Computed values

| Compound | Symmetry | Case | Method | Remark | Result |
|---|---|---|---|---|---|
| Ba2ZrTiO6 | P4/mmm | +1.2% biaxial strain in the (001) plane | HSE | doubtful: it includes the strain energy of another functional's geometry | energy relative to the unstrained cell 1.769 meV/atom |
| CuCrTe2 | P-4m2 | +2% uniaxial strain along [100], other dimensions held | GGA-PBEsol | - | mean distance to the nearest neighbour 2.572 Å; shortest distance from Cr to its first shell of neighbours 2.608 Å; longest distance from Cr to its first shell of neighbours 2.610 Å |